Computed values

Compound & Symmetry & Case & Functional & Remark & Work function [eV] & experiment \\
\hline
ZrTiSi4 & Amm2 & (010) surface, 9.0 Å film & DFT-PBE & - & 4.4 & - \\
HfSnSe4 & - & In substituting for Sn in a sheet, 25% In & DFT-PBEsol & - & 5.9 & - \\
Ta & Im-3m & (001) surface, 16.6 Å film & DFT-PBE & - & 3.8 & work function 4.15 eV (single crystal, (001) face) \\
NbMo2 & Fmmm & (010) surface, 6.8 Å film & DFT-PBE & - & 4.3 & - \\
AgBaO$_2$ & - & (001) slab, about 9 Å thick (on the ordered crystal's own axes), with K for the outermost Ba & DFT-PBE & - & 4.9 & - \\
hexagonal SnAgNa$_2$ & #194 & (10$\bar{1}$0) face, 8.4 Å film & WC & - & 2.8 & - \\
CoAl5 & - & (001) film, about 13 Å thick ({111} on the underlying cubic axes), with In for the outermost Al & DFT-r2SCAN & - & 4.0 & - \\
tetragonal TiSb$_2$ (titanium diantimonide) & #140 & (101) face, 11.0 Å film & DFT-PBE & - & 4.2 & - \\
hexagonal NiFe & #187 & (11$\bar{2}$0) face, 8.8 Å film & DFT-PBE & - & 4.3 & - \\
rhombohedral WSiC$_2$ & #160 & (11$\bar{2}$0) face, 9.3 Å film & DFT-PBEsol & - & 4.7 & - \\
monoclinic TaAsP & #12 & (100) face, 11.9 Å film & DFT-PBEsol & - & 4.7 & - \\
MgSiTe3 & R3m & sheet, 1 layer & DFT (LDA) & doubtful & 5.1 & - \\
hcp iridium & #194 & (10$\bar{1}$0) face, 9.4 Å film & vdW-DF-C09 & - & 5.3 & Ir (Fm-3m): work function 5.67 eV (one particular crystal face) \\
Cr$_2$VSeSTe$_4$ & - & neutral tellurium-on-chromium antisite defect (6-fold site) in a sheet, 27-atom cell & DFT-PBE & not the ground state; doubtful & 4.8 & - \\
IrW & - & (100) slab, about 11 Å thick, with Ru for the outermost Ir & DFT (LDA) & - & 5.1 & - \\
MoP2 & Cmc21 & (010) surface, 22.5 Å film & DFT-r2SCAN & - & 4.9 & - \\
tetragonal SnCuO$_2$ & #129 & (100) face, 7.6 Å film & DFT-PBE & - & 4.6 & - \\
WMo2Si6 & C222 & (001) surface, 6.6 Å film & DFT-r2SCAN & - & 4.2 & - \\
Cu2CdSn & P-6m2 & (11-20) surface, 6.3 Å film & DFT-PBE & - & 4.3 & - \\
NaFeAs (sodium iron arsenide) & - & (100) slab, about 14 Å thick (on the ordered crystal's own axes), with Pb for the outermost As & r2SCAN+rVV10 & doubtful: the cells may be in different spin or electronic states, so their differences needn't come from the stated change & 3.7 & - \\
monoclinic PdCoSi$_2$ & #4 & (100) face, 9.2 Å film & DFT-PBE & - & 4.6 & - \\
tetragonal AlCrMo & #107 & (110) face, 6.6 Å film & DFT-r2SCAN & doubtful & 4.9 & - \\
Li2IrGa & F-43m & (110) surface, 8.4 Å film & DFT-PBE & - & 3.6 & - \\
orthorhombic NbTaN$_2$ & #44 & (100) face, 4.3 Å film & DFT-PBEsol & - & 4.9 & - \\